DFT results

diffusion of the O self-interstitial along the Σ13 (510)[001] symmetric tilt grain boundary in rock-salt MgO, q = 0 by r²SCAN (remark: this method missed its lab check; not relaxed in its magnetic state) => defect segregation energy with respect to bulk MgO (negative = bound) -2.22 eV